Simulation summary

rVV10 predicts that In3Si3PTe8 (P1) (intermediate pair) (remark: doubtful) has a net spin magnetization integrated over the cell of 0.228 μB, a largest on-site spin moment of 0.021 μB and an E(pair) − E(isolated defects) of 0.104 eV.
r2SCAN gives a neutral Y vacancy (next to 3 S and 3 Se) in Y6Se2S3 (P-1) (33-atom cell, from the pure elements) a formation energy E_f of 1.40 eV.
LDA predicts that the (101) surface of RhPt4Al5 (P4/m) (11.3 Å film) has a mean density of states in a window of roughly ±0.2 eV centred on EF of 0.398 states/eV per atom.
PET-MAD-S 1.6 (machine-learned potential) gives fluorite-type PtSn2 (Fm-3m) a longitudinal sound velocity vl (polycrystalline) of 3.197 km/s, a transverse acoustic velocity vT in polycrystalline form of 1.464 km/s and a Debye temperature derived from elastic moduli of 173.6 K.
HISS predicts that the (110) surface of monoclinic Pt3Si (film 13.6 angstroms in thickness) has an electron work function of 5.56 eV.
PBEsol gives Pb2TiRuO6 (Pm) (remark: doubtful: it includes the strain energy of another functional's geometry) a heat of formation of -1.58 eV atom⁻¹.
r2SCAN predicts that GdFeC2 (Amm2) has a computed band-gap energy of 0.00 eV.
PBEsol gives the (11-20) surface of W2TiSiC4 (P3m1) (8.0 Å film) an ionization potential of 4.48 eV.
HSEsol gives the (001) surface of CsAlSe2 (C2/c) (16.6 Å film) (remark: doubtful: it includes the strain energy of another functional's geometry) an E_surf of 0.45 J m-2.
MS1 gives V2Ru (Cmcm) a mean density of states in a window of roughly ±0.2 eV centred on EF of 0.620 states/eV per atom.
r²SCAN+rVV10 gives an atomically thin sheet of CdSn2S3 (Imm2) (1L) (remark: doubtful: it relaxed to a cell whose proportions differ from the given one's by over 8%) an electron affinity of 3.26 eV.
PBEsol gives Nb2VC2 (C2/m) a lowest Γ-point phonon frequency excluding acoustic modes (imaginary reported as negative) of 179.0 cm^-1.
PET-OMat-S (machine-learned potential) predicts that Co_Si in Pd3Ni3GeSi2 (P31m) (substituted fraction x = 1/6) has a substitution energy E_sub of 2.48 eV.
r2SCAN gives the (010) surface of K2Ni3S4 (Fddd) (film 5.0 angstroms in thickness) a largest on-site spin moment of 0.781 μB.
HISS+SOC predicts that a slab model of the (100) surface of SrIn2Bi (~10 Å thick, indexed on the ordered crystal's axes, outermost In replaced by Al) has an electron work function of 4.08 eV.
PBEsol gives the (010) surface of Pb2HgS2I2 (C2/m) (6.6 Å film) an electron affinity of 3.84 eV.
PBEsol gives Sb_As (site 2 of 3) in Ca2TiNi3As4 (C222) (substituted fraction x = 1/12) a mean density of states in a window of roughly ±0.4 eV centred on EF of 0.498 states/eV per atom.
r²SCAN+rVV10 gives the (110) surface of Ti4MoCo3 (P4/mmm) (film 4.3 angstroms in thickness) (remark: doubtful) a mean density of states in a window of roughly ±0.2 eV centred on EF of 0.943 states/eV per atom.
r2SCAN gives La2Pd2Pt4Ga (C2) a crystal density of 12.94 g/cm3, an average nearest-neighbor distance ⟨dNN⟩ of 2.639 Å, an a-axis length of 9.845 Å, a lattice parameter b of 5.737 Å, a c lattice constant of 6.277 Å and a ∠(a, c) of the conventional cell of 103.9 °.
r²SCAN+rVV10 predicts that Ag_Ge in Zr3GeO8 (I-42m) (substituted fraction x = 1/4) has a net spin magnetization integrated over the cell of 1 μB and a largest on-site spin moment of 0.481 μB.
PBEsol predicts that the (100) surface of Ta3TiC4 (I4/mmm) (film 4.4 angstroms in thickness) has an electron work function of 3.42 eV.
r²SCAN+rVV10 predicts that Mn_Si (site 3 of 3) in moissanite-6H (SiC) (substituted fraction x = 1/24) has a net spin magnetization integrated over the cell of 3 μB and a largest on-site spin moment of 2.841 μB.
TM gives HfZrTaWSi2 (Pmn21) (remark: doubtful: it includes the strain energy of another functional's geometry) an alloy formation enthalpy from the Pmn21 parent compounds Hf2TaWSi2 and Zr2TaWSi2 of 0.362 meV/atom.
PBEsol predicts that MgScIrNi (F-43m) has a B0 of 138 GPa.